CuAl2 [I4/mcm], free-standing 3.96 nm thick (110) film, 37 atomic layers, both faces Al-terminated and cut 1.35 Å above the next Al layer / RPBE on rescaled r2SCAN geometries / DOS at EF 0.363 states/(eV atom)
Cu (copper) [Fm-3m, #225], random substitution of copper by aluminum, 2.9 defects per 100 lattice sites / DFT-PBEsol / DOS at EF 0.29 states/(eV atom)
NiSi (nickel monosilicide) [Pnma, #62], freestanding nanowire (growth direction [010], diameter 0.6 nm), modeled as a periodic Ni4Si4 cell of 8 atoms / RPBE on rescaled r2SCAN geometries / DOS at EF 0.790 states/(eV atom)
structurally amorphous Rh35Al65, melted and then quenched / DFT-PBEsol (remark: a learned potential made the glass) / DOS at EF 0.31 states/(eV atom)
Al3Sc [Pm-3m], free-standing 0.61 nm thick (100) film, 3 atomic layers, both faces Al-terminated, with 6 F atoms/nm² adsorbed in an ordered layer on the top face / DFT-r2SCAN / DOS at EF per conductor atom 0.452 states/(eV atom)
TaN (tantalum nitride) [P-6m2, #187], freestanding 1.88 nm thick membrane with (0001) surface orientation, made, 13-layer slab, Ta-terminated on both sides / PBEsol + non-self-consistent spin-orbit coupling on rescaled r2SCAN geometries (remark: functionals differ widely on its moments) / DOS at EF 0.245 states/(eV atom)
TaC (tantalum carbide) [Fm-3m, #225], random distribution of carbon vacancies, c = 12.0/100 per lattice site, or 24% relative to C sites only / r2SCAN on PBEsol geometries / DOS at EF 0.33 states/(eV atom)
Mo3Al [Pm-3n, #223], random distribution of aluminum vacancies, c = 6.2/100 per lattice site, or 25% relative to Al sites only / r2SCAN on PBEsol geometries / DOS at EF 0.51 states/(eV atom)
Mo (molybdenum) [Im-3m, #229], freestanding 2.9 nm thick membrane with (110) surface orientation, made, 13 ML thick / PBEsol on rescaled r2SCAN geometries / DOS at EF 0.661 states/(eV atom)
structurally amorphous Ru30Al45O25, melted and then quenched / DFT-PBEsol (remark: its elements have begun to separate, so it may depend on the cell's size; a learned potential made the glass) / DOS at EF 0.43 states/(eV atom)
IrAl [Pm-3m], free-standing 0.64 nm thick (110) film, 3 atomic layers, with 7.9 Cl atoms/nm² adsorbed in an ordered layer on the top face / RPBE on rescaled r2SCAN geometries / DOS at EF per conductor atom 0.506 states/(eV atom)
Rh [Fm-3m], free-standing 1.21 nm thick (110) film, 9 atomic layers, with 9.8 O atoms/nm² adsorbed in an ordered layer on the top face / DFT-r2SCAN (remark: magnetic here, unlike the bulk, perhaps spuriously; functionals differ widely on its moments; another spin state competes) / DOS at EF per conductor atom 1.38 states/(eV atom)
structurally amorphous W60N15O25, melted and then quenched / LDA on PBEsol geometries (remark: its elements have begun to separate, so it may depend on the cell's size; a learned potential made the glass) / DOS at EF 0.44 states/(eV atom)
Ir [Fm-3m], free-standing 1.78 nm thick (111) film, 8 atomic layers, with 7.8 N atoms/nm² adsorbed in an ordered layer on the top face / RPBE on rescaled r2SCAN geometries / DOS at EF per conductor atom 1.11 states/(eV atom)
Ta (tantalum) [Im-3m, #229], freestanding 0.23 nm thick membrane with (110) surface orientation, made, 1-atom-thick layer / PBEsol on rescaled r2SCAN geometries / DOS at EF 1.74 states/(eV atom)
WSi2 [I4/mmm], free-standing 0.68 nm thick (110) film, 3 atomic layers, with 5.6 N atoms/nm² adsorbed in an ordered layer on the top face / PBEsol on rescaled r2SCAN geometries / DOS at EF per conductor atom 0.717 states/(eV atom)
Al3Ti (titanium trialuminide) [I4/mmm, #139], freestanding nanowire (growth direction [100], diameter 0.65 nm), D022 structure, 8 atoms per repeat, as Al6Ti2 / PBEsol on rescaled r2SCAN geometries / DOS at EF 0.950 states/(eV atom)
TaP (tantalum phosphide) [I4_1md, #109], freestanding nanowire (growth direction [110], diameter 0.77 nm), modeled as a periodic Ta7P7 cell of 14 atoms / RPBE on rescaled r2SCAN geometries (remark: partly reconstructed from the ideal cut) / DOS at EF 0.554 states/(eV atom)
TiAl (titanium aluminide) [P4/mmm, #123], freestanding nanowire (growth direction [100], diameter 0.85 nm), indices of the four-atom cell, 14 atoms per repeat, as Al7Ti7 / DFT-r2SCAN (remark: magnetic here, unlike the bulk, perhaps spuriously) / DOS at EF 0.347 states/(eV atom)
Al [Fm-3m], free-standing 2.11 nm diameter [100] nanowire, 88 atoms per repeat / PBEsol on rescaled r2SCAN geometries / DOS at EF 0.380 states/(eV atom)
CoAl (cobalt aluminide) [Pm-3m, #221], random substitution of aluminum by cobalt, defect concentration 24% on the Al sublattice, 11.8 per 100 sites overall, FM starting configuration / DFT-PBEsol / DOS at EF 0.90 states/(eV atom)
NiSi2 (nickel disilicide) [Fm-3m, #225], freestanding 0.38 nm thick membrane with (110) surface orientation, made, 2 ML thick / RPBE on rescaled r2SCAN geometries / DOS at EF 0.267 states/(eV atom)
TiSi (titanium monosilicide) [Pnma, #62], random distribution of titanium vacancies, c = 12.0/100 per lattice site, or 24% relative to Ti sites only / LDA on PBEsol geometries / DOS at EF 0.58 states/(eV atom)
NiAl (nickel monoaluminide) [Pm-3m, #221], freestanding 1.21 nm thick membrane with (110) surface orientation, made, 6 ML thick / RPBE on rescaled r2SCAN geometries / DOS at EF 0.471 states/(eV atom)